crystal, system, method, remark, "base-10 logarithm of the equilibrium fractional coverage of the intact adsorbate at 250 °C, without reactions"
bare TiN(100) surface, "tricarbonyl(trimethylenemethane)ruthenium adsorbed on a full inhibitor layer of methanethiol (bound by MeSH → CH3S* + ½ H2; 6.2 per nm²), 1.78 nm² cell, gas at 10 Pa", transition-state theory on rev-vdW-DF2//r²SCAN+rVV10, not checked against measurements; with estimated vibrations, -10.8
OH-terminated amorphous HfO₂ (6.7 OH nm⁻²), "tetrakis(dimethylamido)hafnium adsorbed on a full inhibitor layer of ethanethiol (bound by EtSH + OH* → C2H5S* + H2O; 3.3 per nm²), 1.19 nm² cell, gas at 10 Pa", transition-state theory on optB88-vdW//r²SCAN+rVV10, not checked against measurements; one patch of a glass that a learned potential made; with estimated vibrations, -12.8
clean molybdenum (110) surface, "GaCl3 adsorbed on a full inhibitor layer of aniline (bound by aniline → C6H6N* + ½ H2; 2.6 per nm²), 1.54 nm² cell, gas at 10 Pa", transition-state theory on r²SCAN+rVV10, not checked against measurements; with estimated vibrations, 0.0
a-Si₃N₄ with 4.3 NH₂/nm² and 4.3 NH/nm², "AsH3 adsorbed, 1.16 nm² cell, gas at 10 Pa", transition-state theory on optB88-vdW//r²SCAN+rVV10, not checked against measurements; one patch of a glass that a learned potential made; the slab has a lower form, -7.7
clean iridium (111) surface, "H2 adsorbed, 1.02 nm² cell, gas at 10 Pa", transition-state theory on rev-vdW-DF2//r²SCAN+rVV10, this method missed its lab check on desorption, -6.3
OH-terminated amorphous SiO₂ (4.1 OH nm⁻²), "Mo(CO)6 adsorbed on a full inhibitor layer of CF3COOH (bound by CF3COOH + OH* → C2O2F3* + H2O; 3.4 per nm²), less one molecule per cell,, 1.45 nm² cell, gas at 10 Pa", transition-state theory on ωB97M-V//r²SCAN+rVV10, not checked against measurements; one patch of a glass that a learned potential made; the slab has a lower form; with estimated vibrations, -6.7
OH-terminated amorphous Al₂O₃ (7.2 OH nm⁻²), "acetic acid adsorbed, 1.11 nm² cell, gas at 10 Pa", transition-state theory on HSE06-D3(BJ)//r²SCAN+rVV10, not checked against measurements; includes a surface proton's move; one patch of a glass that a learned potential made; the slab has a lower form, -0.9
AlN(0001) with 75% of the surface Al atoms bearing NH₂ and 25% bearing NH₃, "tetrakis(dimethylamido)molybdenum adsorbed, 1.00 nm² cell, gas at 10 Pa", transition-state theory on optB88-vdW//r²SCAN+rVV10, not checked against measurements; the polar slab has an unscreened field, -6.1
clean tungsten (110) surface, "HfCl4 adsorbed on a full inhibitor layer of 1-hexyne (bound by BuCCH → C6H9* + ½ H2; 5.4 per nm²), 1.48 nm² cell, gas at 10 Pa", transition-state theory on r²SCAN+rVV10, not checked against measurements; with estimated vibrations, -9.2
wurtzite CoO(0001) with 5.7 bridging OH per nm² (a model of cobalt's native oxide), "HfCl4 adsorbed on a full inhibitor layer of acetylacetone (enol) (bound by Hacac + OH* → C5H7O2* + H2O; 2.8 per nm²), less one molecule per cell,, 1.40 nm² cell, gas at 10 Pa", transition-state theory on rev-vdW-DF2//r²SCAN+rVV10, not checked against measurements; this method nearly closes the oxide's gap; with estimated vibrations, 0.0
amorphous MoO3 with 4.1 OH per nm² (a model of molybdenum's native oxide), "HfCl4 adsorbed on a full inhibitor layer of 3-hexyne (bound by hexyne + H* → C6H11*; 2.7 per nm²), less one molecule per cell,, 1.46 nm² cell, gas at 10 Pa", transition-state theory on optB88-vdW//r²SCAN+rVV10, not checked against measurements; one patch of a glass that a learned potential made; with estimated vibrations, -3.0
clean (001) surface of C54-type TiSi₂, "HfI4 adsorbed, 1.57 nm² cell, gas at 10 Pa", transition-state theory on rev-vdW-DF2//r²SCAN+rVV10, not checked against measurements; the slab has a lower form, 0.0
bare Ru(0001), "RuO4 adsorbed on a full inhibitor layer of butylphosphonic acid (bound by BuPO3H2 → PC4H10O3* + ½ H2; 5.7 per nm²), 1.57 nm² cell, gas at 10 Pa", transition-state theory on r²SCAN+rVV10, "not checked against measurements; each molecule is taken to wait as the bound ion; the adsorbed precursor is ionized, so this holds only at about one per cell; the reference layer relaxed to a lower form; with estimated vibrations", -1.3
amorphous WO₃ with 4.1 OH/nm² (model of the native oxide on W), "bis(cyclopentadienyl)dimethylhafnium adsorbed, 1.46 nm² cell, gas at 10 Pa", transition-state theory on r²SCAN+rVV10, not checked against measurements; one patch of a glass that a learned potential made, -5.7
clean copper (111) surface, "bis(ethylcyclopentadienyl)ruthenium adsorbed on a full inhibitor layer of butanethiol (bound by BuSH → C4H9S* + ½ H2; 6.1 per nm²), less one molecule per cell,, 1.48 nm² cell, gas at 10 Pa", transition-state theory on r²SCAN+rVV10, not checked against measurements; with estimated vibrations, -7.8
"hydroxylated monoclinic ZrO2(-111), with 4.5 bridging OH per nm²", "H2 adsorbed on a full inhibitor layer of (dimethylamino)trimethylsilane (bound by SiMe3(NMe2) + H* → SiC3H9* + C2H7N; 3.0 per nm²), 1.33 nm² cell, gas at 10 Pa", transition-state theory on ωB97M-V//r²SCAN+rVV10, r2SCAN+rVV10 missed its lab check on layers' densities and losses, -6.1
"NiSi(010) (bare, space group Pnma, shortest axis b)", "tricarbonyl(trimethylenemethane)ruthenium adsorbed on a full inhibitor layer of (dimethylamino)trimethylsilane (bound by SiMe3(NMe2) → SiC5H14N* + ½ H2; 0.9 per nm²), 1.13 nm² cell, gas at 10 Pa", transition-state theory on optB88-vdW//r²SCAN+rVV10, not checked against measurements; the slab has a lower form; with estimated vibrations, -7.1
OH-terminated amorphous TiO₂ (4.1 OH nm⁻²), "tetrakis(dimethylamido)titanium adsorbed on a full inhibitor layer of bis(dimethylamino)dimethylsilane (bound by SiMe2(NMe2)2 + H* → SiC4H12N* + C2H7N; 2.0 per nm²), 1.46 nm² cell, gas at 10 Pa", transition-state theory on HSE06-D3(BJ)//r²SCAN+rVV10, not checked against measurements; one patch of a glass that a learned potential made; with estimated vibrations, -6.2